the aqueous cleavage of the Si-N bond of Si(NH2)2(OH)-NHSiH3 (a cluster model of silicon nitride) by NH2O⁻, 3 further explicit waters, etchant at 1 mol/L, associative path by LC-ωPBE-D3(BJ)/SMD//B3LYP-D4 (remark: this method missed its lab check) -> Gibbs energy of the reactant complex relative to the separated reactants (25 °C) -9.7 kJ/mol, Gibbs energy of the first transition state relative to the separated reactants (Si-O forms, 25 °C) 39.5 kJ/mol, Gibbs energy of the first intermediate relative to the separated reactants (adduct, 25 °C) 14.5 kJ/mol, Gibbs energy of the second transition state relative to the separated reactants (H transfer, 25 °C) 47.6 kJ/mol, Gibbs energy of the second intermediate relative to the separated reactants (adduct, 25 °C) 51.2 kJ/mol, Gibbs energy of the product complex relative to the separated reactants (25 °C) -18.5 kJ/mol